Simulation summary

Within GGA-PBE, CoNi5Al6 (space group P2/m) (-2.4% biaxial strain in the (001) plane, other dimensions held) is found to have a mean nearest-neighbour distance of 2.441 angstrom, a minimum distance from Co to its nearest neighbors of 2.429 angstrom and a longest Co–neighbour distance in the first coordination sphere of 2.464 angstrom. Within GGA-PBE, Zr2Ti3N5 (space group R-3m) (+2% uniaxial strain along [1-100], other dimensions held) is found to have a mean nearest-neighbour distance of 2.186 angstrom, a minimum distance from Zr to its nearest neighbors of 2.264 angstrom and a longest Zr–neighbour distance in the first coordination sphere of 2.282 angstrom. Within GGA-PBEsol, HfZr2NbO8 (space group P-4m2) (+3% uniaxial strain along [100], other dimensions held) is found to have a mean nearest-neighbour distance of 2.070 angstrom, a minimum distance from Nb to its nearest neighbors of 2.039 angstrom and a longest Nb–neighbour distance in the first coordination sphere of 2.072 angstrom. Mg2GeSiO6 (space group R3) (+4.5% shear strain between [11-20] and [0001]) was studied in GGA-PBE, where its mean nearest-neighbour distance equals 1.858 angstrom, its minimum distance from O to its nearest neighbors equals 1.783 angstrom and its longest O–neighbour distance in the first coordination sphere equals 2.283 angstrom. MgCdSn2O6 (space group R3, no. 146) (+4.5% [0001] uniaxial strain, lateral dimensions fixed) was studied in r2SCAN meta-GGA, where its mean nearest-neighbour distance equals 2.087 angstrom, its minimum distance from O to its nearest neighbors equals 2.056 angstrom and its longest O–neighbour distance in the first coordination sphere equals 2.281 angstrom. V3WO8 (space group P1, no. 1) (lattice fixed to that of Hf3WO8) was studied in GGA-PBE, where its mean nearest-neighbour distance equals 1.825 angstrom and its mean V-site bond distance (CN = 7) equals 2.215 angstrom. A free-standing 2D crystal of boron nitride (BN) (isotropic in-plane strain of +1.5%) was studied in GGA-PBE, where its mean nearest-neighbour distance equals 1.472 angstrom, its thickness excluding van der Waals radii equals 0.000 angstrom, its minimum distance from B to its nearest neighbors equals 1.472 angstrom and its longest B–neighbour distance in the first coordination sphere equals 1.472 angstrom. Within GGA-PBE, TaReMo2P4 (space group Pmm2, no. 25) (+2% biaxial (001) strain at constant perpendicular cell length) is found to have a mean nearest-neighbour distance of 2.497 angstrom, a minimum distance from P to its nearest neighbors of 2.485 angstrom and a longest P–neighbour distance in the first coordination sphere of 2.550 angstrom.